InGaZnO4, O primary knock-on atom (PKA), layered, Ga/Zn-ordered structure, axes b < a < c, bonded to 2 Ga and 2 Zn, 182-atom cell at 0 K, kicked along [0.39 -1 -0.17], 62° from pointing at a bonded neighbour, on a line that passes 0.5 Å from the O atom 4.2 Å ahead, one trajectory after a recoil of 14.3 eV by r²SCAN molecular dynamics (remark: may be off, as a trajectory didn't conserve energy well) → primary knock-on atom (PKA) kinetic energy Ek at a simulation time of 27.69 fs 1.72 eV, primary knock-on atom (PKA) kinetic energy Ek at a simulation time of 42.12 fs 0.49 eV, primary knock-on atom (PKA) kinetic energy Ek at a simulation time of 62.43 fs 0.26 eV, primary knock-on atom (PKA) kinetic energy Ek at a simulation time of 95.45 fs 0.03 eV, primary knock-on atom (PKA) kinetic energy Ek at a simulation time of 140.16 fs 0.11 eV, primary knock-on atom (PKA) kinetic energy Ek at a simulation time of 207.65 fs 0.06 eV
GaP in F-43m, Ga primary knock-on atom (PKA), bonded to 4 P, 144-atom cell at 0 K, kicked along [0.34 0.92 -1], 49° from pointing at a bonded neighbour, on a line that passes 1.0 Å from the Ga atom 3.7 Å ahead, one trajectory after a recoil of 11.9 eV by r²SCAN molecular dynamics → primary knock-on atom (PKA) kinetic energy Ek at a simulation time of 59.97 fs 2.57 eV, primary knock-on atom (PKA) kinetic energy Ek at a simulation time of 89.34 fs 0.97 eV, primary knock-on atom (PKA) kinetic energy Ek at a simulation time of 131.08 fs 0.19 eV, primary knock-on atom (PKA) kinetic energy Ek at a simulation time of 193.69 fs 0.03 eV, primary knock-on atom (PKA) kinetic energy Ek at a simulation time of 292.82 fs 0.01 eV, primary knock-on atom (PKA) kinetic energy Ek at a simulation time of 433.7 fs 0.15 eV
AlF3, F primary knock-on atom (PKA), α-AlF3 structure, bonded to 2 Al, 176-atom cell at 0 K, kicked about 3° off [10-10], 49° from pointing at a bonded neighbour, on a line that passes 0.3 Å from the F atom 5.0 Å ahead, one trajectory after a recoil of 29.7 eV by r²SCAN molecular dynamics → primary knock-on atom (PKA) kinetic energy Ek at a simulation time of 340.71 fs 0.03 eV